At the r2SCAN level, antifluorite Be2B shows an elastic constant C11 of 274 GPa, an elastic constant C12 of 85.0 GPa and an elastic constant C44 of 143 GPa.

According to r2SCAN, FeIr2Pt (I-4m2) has an unsigned on-site spin magnetic moment (Fe, w/ SOC) of 3.32 μB, an unsigned on-site spin magnetic moment (Ir, w/ SOC) of 0.17 μB, an unsigned on-site spin magnetic moment (Pt, w/ SOC) of 0.17 μB and a total spin moment (SOC included) of 3.71 μB per formula unit.